DFT results

PBE run on tetragonal S2 Sb2 Te1 (I4/mmm), at 4.5 gigapascals (remark: doubtful) finished: density of states within about 0.2 eV of the Fermi energy = 0.117 states/eV per atom
SevenNet-0 (machine-learned potential) run on cubic Bi1 Ni1 Y1 (F-43m), using the YPdBi cell parameters (remark: without LO-TO splitting) finished: highest-frequency Γ mode without LO–TO splitting = 129 1/cm